DFT results

| Compound | Space group | System | Theory | Remark | Result |
|---|---|---|---|---|---|
| MgPd5P | P4/mmm | Li substituting for Mg, 1 in 4 | GGA-PBEsol | - | substitutional energy 1.27 eV |
| cadmium mercury zinc telluride CdHgZnTe3 | P3m1, No. 156 | - | GGA-PBEsol | - | frequency of the lowest Γ-point optical mode (negative values denote imaginary frequencies) 22.65 cm^-1 |
| GeSi3 | Pmn2_1, No. 31 | (1 0 0) face, H-capped slab of thickness 7.8 Å | r2SCAN meta-GGA | - | electron affinity 3.00 eV |
| Nb-Ru-Al compound NbRu2Al | Fm-3m, No. 225 | (1 1 0) face, d_slab = 6.5 Å | r2SCAN+rVV10 | - | vacuum work function 4.61 eV |
| Ti-Ni-Au-Zn compound TiNi2AuZn2 | P4mm, No. 99 | neutral B interstitial (B_i), 24-atom supercell, elemental reference states | MACE-MPA-0 (machine-learned potential) | - | formation energy 0.50 eV |
| WGeSi | I4mm, No. 107 | (1 0 0) face, d_slab = 4.9 Å | r2SCAN+SOC | doubtful: it includes the strain energy of another functional's geometry | surface formation energy 2.24 J/m2 |
| indium(I) bromide | Cmcm, No. 63 | Cd on the In site (Cd_In), 1 of 12 replaced | GGA-PBE | doubtful | substitutional energy 0.94 eV |
| rutile-type palladium(II) fluoride | P4_2/mnm, No. 136 | (0 0 1) face, d_slab = 6.9 Å | GGA-PBEsol | - | surface formation energy 0.61 J/m2 |